{"compound": "Ba2GaBiO", "space_group": "P21/m, monoclinic", "method": "r2SCAN+rVV10", "shortest Ga–O bond length [Å]": 1.90, "shortest Ba–O bond length [Å]": 2.51, "shortest Ga–Bi bond length [Å]": 3.00}
{"compound": "Ca2AuO2Cl", "space_group": "R-3m, rhombohedral", "method": "r²SCAN", "shortest Au–O bond length [Å]": 2.01, "shortest Ca–O bond length [Å]": 2.24, "shortest Ca–Cl bond length [Å]": 2.98}
{"compound": "Zr4ON3F5", "space_group": "P21/c", "method": "r²SCAN", "shortest Zr–N bond length [Å]": 2.06, "shortest Zr–O bond length [Å]": 2.11, "shortest Zr–F bond length [Å]": 2.13}
{"compound": "Fr2SrTa2O7", "space_group": "I4/mmm, tetragonal", "method": "r²SCAN", "shortest Ta–O bond length [Å]": 1.85, "shortest Sr–O bond length [Å]": 2.76, "shortest Fr–O bond length [Å]": 2.96}
{"compound": "La11Rh4In9", "space_group": "Cmmm, orthorhombic", "method": "r²SCAN", "shortest La–Rh bond length [Å]": 2.83, "shortest Rh–In bond length [Å]": 3.00, "shortest La–In bond length [Å]": 3.35}
{"compound": "Ti3InGa2", "space_group": "P4/mmm, tetragonal", "method": "r²SCAN", "shortest Ti–Ga bond length [Å]": 2.76, "closest In–In contact distance [Å]": 2.88}
{"compound": "Mg(ClO4)2·4H2O", "space_group": "C2/m, monoclinic", "method": "r2SCAN+rVV10", "shortest H–O bond length [Å]": 0.97, "shortest Cl–O bond length [Å]": 1.43, "shortest Mg–O bond length [Å]": 2.00}
{"compound": "Ag5AlCl8", "space_group": "I-4m2, tetragonal", "method": "r2SCAN+rVV10", "shortest Al–Cl bond length [Å]": 2.16, "shortest Ag–Cl bond length [Å]": 2.46}